optB88-vdW//rev-vdW-DF2 predicts that SiH3 adsorbed on Si-terminated RhSi(011) (MnP type, axes b < a < c) carrying 15.2 preadsorbed Si per nm² (A = 1.58 nm²) (remark: the same calculation in rev-vdW-DF2 missed its lab check on clean surfaces; an adsorbed state may be short-lived) has a shift in adsorption energy vs. the clean surface (positive if weaker) of 0.30 eV. rev-vdW-DF2 gives AlCl adsorbed on Al/Rh-terminated RhAl(110) precovered with 5.9 Cl per nm² (1.01 nm² cell) (remark: an adsorbed state may be short-lived) a nearest surface Rh distance from adsorbate Al of 2.42 Å, a shortest bond from adsorbate Al to surface Al of 2.86 Å and an adsorbate Al–Cl bond length of 2.09 Å. r²SCAN on HSE06 geometries predicts that Ti_{i} in diamond cubic elemental silicon [Fd-3m] (charge 0, spin 1, about C3v symmetry, nucleus: Si with 4 Si at 2.36 Å, 5.96 Å from the atom with the most spin, mean of 3 alike) (remark: the ground state is unsure; the isotropic part lacks core polarization) has a ²⁹Si Fermi contact term of 4.08 MHz and a b(²⁹Si) (A∥ = a + 2b) of -0.10 MHz. DFT (r2SCAN) gives a Zn atom (bonded to 4 O; 3.53 Å from the defect) at an O vacancy (charge 0; the missing O was bonded to 1 Ga and 3 Zn; nearest metals Ga at 1.5 Å, Zn at 1.6 Å, Zn at 2.7 Å, Zn at 2.8 Å and Zn at 3.1 Å) in amorphous Ga-Zn oxide (Ga:Zn = 1:5) (remark: such values missed their lab check; a learned potential made the glass) a ⁶⁷Zn quadrupolar coupling constant C_Q of 20.8 MHz and a η (EFG) of 0.37.